First-principles data

Zn$_{3}$Co$_{6}$Si$_{2}$Ge (No. 65)
functional: MS2
remark: doubtful: it includes the strain energy of another functional's geometry
Co$_{2}$ZnSi–Co$_{2}$ZnGe mixing energy (P4/mmm endmembers as reference): 8.908 meV/atom